| formula | symmetry | case | functional | lowest optical-branch frequency at the BZ center (negative for an imaginary mode) [cm-1] | ε$_∞$ (isotropic average) | directionally averaged long-wavelength refractive index |
|---|---|---|---|---|---|---|
| HgCa$_2$F$_6$ | Immm | +2.4% equibiaxial strain in (001) | PBEsol | 83.27 | 2.722 | 1.650 |